Computed values

formula	case	functional	remark	E_seg relative to an interstitial site in bulk Rh (negative if bound) [eV]
O segregated at the Σ5 (310)[001] symmetric tilt grain boundary in fcc Rh	most stable interstitial site, solute coverage of 1 atom per 0.91 nm²	r²SCAN	this method missed its lab check	-1.35